Computed values

[r2SCAN with spin–orbit coupling] LaY₃S₆ (lanthanum yttrium sulfide) (P2₁/m, monoclinic): undoped electrical conductivity over relaxation time at 900 K = 0.00076 ×10¹⁸ per Ω m s